Computed values

Q: What does r²SCAN+rVV10 give for the reaction O-H* + Ru(EtCp)2 → O-Ru(EtCp)* + EtCpH (Ru(EtCp)2 = bis(ethylcyclopentadienyl)ruthenium) at a full inhibitor layer of butyl(dimethylamino)dimethylsilane (bound by SiMe2(nBu)(NMe2) + H* → SiC6H15* + C2H7N; 2.1 per nm²) on amorphous SiO2 with 4.1 OH per nm² (1.45 nm² cell) (remark: an unconfirmed saddle; one patch of a glass that a learned potential made; the slab has a lower form)?
A: The Bader atomic charge of the O atom taking part in the reaction, at the transition state is -1.43 e, the Bader atomic charge of the H atom taking part in the reaction, at the transition state is 0.44 e, the Bader atomic charge of the Ru atom taking part in the reaction, at the transition state is 0.79 e and the Bader atomic charge of the C atom taking part in the reaction, at the transition state is -0.19 e.

Task: estimate the r²SCAN+rVV10 result for the reaction O-H* + MoO2Cl2 → O-MoO2Cl* + HCl at a full inhibitor layer of 1-octanethiol (bound by OctSH + OH* → C8H17S* + H2O; 4.5 per nm²) on amorphous Al2O3 with 7.2×10¹⁴ OH/cm² (cell footprint 1.11 nm²) (remark: an unconfirmed saddle; one patch of a glass that a learned potential made; the slab has a lower form).
Answer: Bader atomic charge of the O atom taking part in the reaction, at the transition state -1.58 e, Bader atomic charge of the H atom taking part in the reaction, at the transition state 0.40 e, Bader atomic charge of the Mo atom taking part in the reaction, at the transition state 2.46 e and Bader atomic charge of the Cl atom taking part in the reaction, at the transition state -0.44 e

Q: What does r²SCAN+rVV10 give for the reaction O-H* + MoOCl4 → O-MoOCl3* + HCl (first ligand exchange) on hydroxylated monoclinic HfO2(-111) with 2.3×10¹⁴ cm⁻² terminal and 2.3×10¹⁴ cm⁻² bridging OH groups (cell cross-section 1.31 nm² parallel to the surface)?
A: The Bader atomic charge Q(O) of the reacting atom in the transition-state structure is -1.13 e, the Bader atomic charge Q(H) of the reacting atom in the transition-state structure is 0.57 e, the Bader atomic charge Q(Mo) of the reacting atom in the transition-state structure is 2.47 e and the Bader atomic charge Q(Cl) of the reacting atom in the transition-state structure is -0.58 e.